Simulation summary

amorphous InGaZnO$_{4}$ quenched at 3 K/ps, Zn atom (bonded to 4 O; 2.58 Å from the defect) at interstitial H (charge +1; as a hydroxyl; nearest metals Zn at 2.6 Å, Ga at 2.6 Å, Zn at 2.7 Å, In at 2.8 Å and In at 3.2 Å) by r2SCAN (remark: not checked against measurements; a learned potential made the glass; includes a lasting rearrangement of the glass; without the cell's charged background, about 0.2 eV higher per unit of positive charge; with the core hole its sign may differ) => ΔE$_{B}$(Zn 1s, initial state) with respect to the pristine-film Zn average 0.24 eV, initial-state Zn 1s core-level shift (CLS) from the same atom's binding energy in the pristine structure 0.18 eV